According to DFT-r2SCAN, Au1 Pd1 Rh1 V1 [P4mm, no. 99] has an average spin moment ms per V site including the moments it induces of 1.2 μB.
At the r2SCAN+rVV10 level, Cr1 In1 Se3 [Pnma, no. 62] shows an average spin moment ms per Cr site including the moments it induces of 3 μB.
According to DFT-r2SCAN, A15 V3Au has an average spin moment ms per V site including the moments it induces of 1.49 μB.
According to r2SCAN+U, F12 Mg3 Mn1 Tl4 [Im-3m, no. 229] has an average spin moment ms per Mn site including the moments it induces of 5 μB.